Compound  Space group  Method  Magnitude of the In quadrupole coupling constant [MHz]  Highest nuclear quadrupole resonance frequency of indium [MHz]
InMnBa2Se5  Cmc21  r2SCAN+rVV10  80.2  12.9